When AgCeGe [P63mc] is calculated with DFT (r2SCAN), the computed energy band gap is 0.10 eV. We ran evGW0 on VBe3N3 [P-6m2] and found that its computed energy band gap is 1.42 eV.